Simulation summary

With r²SCAN, we obtain for the Si adatom on Si-terminated MnP-type PdSi(001) (ideal cut, lowest-energy termination) (remark: not checked against measurements; its lowest form is Si vacancy plus 2 × Si adatom; a lower path may exist; a lower form of the defect may exist; may depend on the cell's size; this ideal face wouldn't be stable in equilibrium) a TS imaginary frequency, magnitude, across [010] of 2.5 THz.